## tetragonal Cu₂CmO₄ (space group I4₁/a)
r²SCAN+U results
magnitude of the O quadrupole coupling constant: 6.00 MHz
highest pure quadrupole resonance frequency of oxygen: 1.69 MHz

## trigonal NiTc₂O₈ (nickel technetium oxide) (space group P3̄m1)
r²SCAN+U+rVV10 shifted to the HSE06 gap results
direct absorption onset at α = 1 μm⁻¹: 4.24 eV
theoretical E_onset − Eg: 0.06 eV
direct absorption onset at α = 10 μm⁻¹: 4.38 eV
direct-transition absorption coefficient α(589 nm): 0.00 per μm
photovoltaic efficiency limit of a 0.5 μm film from direct optical transitions: 0.0 %